Cs3PdF5 (P4/mbm), (201) surface / r²SCAN+rVV10 / surface energy: 0.3 J m-2